At the r²SCAN+rVV10 on rescaled rev-vdW-DF2 geometries level, outward hopping of atomic N at the Mo(111) facet (5.8 at./nm² of adsorbed N (3 per simulation cell), weakest-bound atom migrating from the deeper (2.15–4.3 Å) to the shallower (≤ 2.15 Å) subsurface region, most stable site in each, others as surface spectators) (remark: not checked against measurements) shows an overall ΔE‡ (no ZPE correction) of 1.38 eV.